Computed values

MgLa$_{2}$BaO$_{5}$ (Immm, orthorhombic) was studied in a calculation of effective masses (r2SCAN on HSE06's structure, without spin-orbit coupling), where its magnitude of the exchange splitting of the valence band edge equals 0.00 eV.
Sn$_{2}$La$_{3}$Na$_{3}$Se$_{8}$ (C2, monoclinic) was studied in a calculation of effective masses (r2SCAN on HSE06's structure, without spin-orbit coupling), where its magnitude of the exchange splitting of the valence band edge equals 0.00 eV and its average effective mass of the heavier carrier (r2SCAN) equals 0.35 m_e.
Within a calculation of effective masses (r2SCAN on HSE06+D3's structure, without spin-orbit coupling), ZrSe$_{2}$ (P-3m1, trigonal) is found to have a magnitude of the exchange splitting of the valence band edge of 0.00 eV.
Within a calculation of effective masses (r2SCAN on HSE06's structure, without spin-orbit coupling), PbSiTeO$_{6}$ (P312, trigonal) is found to have a magnitude of the exchange splitting of the valence band edge of 0.00 eV.